{"formula": "BN", "sg": "F-43m", "case": "Co on B's site, charge +1, spin 1/2, about Cs symmetry", "xc": "r2SCAN on HSE06 geometries", "total net spin on boron atoms [electrons]": 0.03, "total net spin on cobalt atoms [electrons]": 0.72, "total net spin on nitrogen atoms [electrons]": 0.25}